Simulation summary

| Formula | Space group | Theory | Result |
|---|---|---|---|
| Ca3Pt5Ga6 | Pmmn | DFT (r2SCAN) | resistivity–mean free path product along the worst axis 39.3 ×10⁻¹⁶ Ω m² |
| Sc2Mo3Si4 | P21/c | DFT (r2SCAN) | resistivity–mean free path product along the worst axis 65.4 ×10⁻¹⁶ Ω m² |
| La2AuGa | Amm2 | DFT (r2SCAN) | resistivity–mean free path product along the worst axis 34.4 ×10⁻¹⁶ Ω m²; charge-current spin polarization Pj 3 % |
| MAX-phase Ti2GeC | - | DFT (r2SCAN) | resistivity–mean free path product along the worst axis 15.3 ×10⁻¹⁶ Ω m² |
| monoclinic Zr3Ni2Ga4 | C2/m | DFT (r2SCAN) | resistivity–mean free path product along the worst axis 37.4 ×10⁻¹⁶ Ω m² |
| orthorhombic Zr6Rh5Cu | Immm | DFT (r2SCAN) | resistivity–mean free path product along the worst axis 11.4 ×10⁻¹⁶ Ω m² |
| tetragonal Rh2PdSn2 | P4/mbm | DFT (r2SCAN) | resistivity–mean free path product along the worst axis 19.6 ×10⁻¹⁶ Ω m² |
| Ni5PdPt6 | Immm | DFT (r2SCAN) | resistivity–mean free path product along the worst axis 9.33 ×10⁻¹⁶ Ω m²; charge-current spin polarization Pj 29 % |
| Mg2Rh2Ge3 | C2/m | DFT (r2SCAN) | resistivity–mean free path product along the worst axis 21.1 ×10⁻¹⁶ Ω m² |
| hexagonal La3RhPt2In3 | P-62m | DFT (r2SCAN) | resistivity–mean free path product along the worst axis 19.5 ×10⁻¹⁶ Ω m² |
| tetragonal Ti2RhSn | P4/mmm | DFT (r2SCAN) | resistivity–mean free path product along the worst axis 30.8 ×10⁻¹⁶ Ω m² |
| orthorhombic YPt2Al5 | Immm | DFT (r2SCAN) | resistivity–mean free path product along the worst axis 17.5 ×10⁻¹⁶ Ω m² |
| orthorhombic La6Cu2Al | Immm | DFT (r2SCAN) | resistivity–mean free path product along the worst axis 29.5 ×10⁻¹⁶ Ω m² |
| tetragonal Ti4MnSb2 | I4/mcm | DFT (r2SCAN) | resistivity–mean free path product along the worst axis 76.3 ×10⁻¹⁶ Ω m²; charge-current spin polarization Pj 76 % |
| orthorhombic Ca4AlSi3 | Pmm2 | DFT (r2SCAN) | resistivity–mean free path product along the worst axis 358 ×10⁻¹⁶ Ω m² |
| Nb15W | Cmmm | DFT (r2SCAN) | resistivity–mean free path product along the worst axis 6.53 ×10⁻¹⁶ Ω m² |